DFT results

Compound; Symmetry; Method; Remark; Formation energy [eV per atom]; observed
FrK3I4; Cmmm; PBEsol+SOC; doubtful: it includes the strain energy of another functional's geometry; -1.6; -
AgAlSiSe4; I-4, #82; SCAN; doubtful: it includes the strain energy of another functional's geometry; -0.6; -
AgTi4; I4/mmm; PBEsol; -; 0.0; -
TiNbNi; I4mm, #107; AM05; -; -0.2; -
Zn4SSe2Te; R3m, #160; AM05; -; -0.6; -
BiInSb2Se6; Cm; r2SCAN+D3(BJ); -; -0.4; -
half-Heusler MgNiSb; F-43m, #216; PBEsol; -; -0.4; -
RbK3Ag4Se4; I4mm, #107; r2SCAN; -; -0.8; -
InB3P2Sb2; P3m1, #156; HSE06; -; 0.2; -
In3Ga3As4Sb2; P3m1, #156; PBEsol; -; -0.2; -
Nb2CoPd3; C2, #5; RPA@PBEsol; doubtful: it includes the strain energy of another functional's geometry; -0.3; -
TiRh4; I4/mmm, #139; MACE-MPA-0 (machine-learned potential); -; -0.3; -
Cd3Hg3S4Se2; P3m1; r2SCAN+D3(BJ); doubtful: it includes the strain energy of another functional's geometry; -0.5; -
CsRbKSb; F-43m, #216; PBEsol; -; -0.4; -
AgAlO2; P3m1, #156; r2SCAN; -; -2.1; -
Sb3GaPAs3; R3m, #160; PET-OMAD-S (machine-learned potential); -; 0.1; -
La2AsS; P4/mmm, #123; RPA@r2SCAN; -; -2.0; -
BeZn3Te4; P-4m2, #115; r2SCAN; -; -0.5; -
TaPt6Sn; P4/mmm, #123; BEEF-vdW; -; -0.5; -
KNa2As; Fm-3m, #225; HSE06; -; -0.4; -
ThOHF; R-3m; rVV10; -; -2.9; -
cubic perovskite YAlO3; -; LDA; -; -3.6; YAlO3 (perovskite, Pnma): formation enthalpy -1813.4 kJ/mol, or -3.7589 eV/atom (298 K)
Zn2AsN3; Cmc21, #36; LDA; -; -0.4; -
MoCuAl2; P4/mmm, #123; TM; -; -0.2; -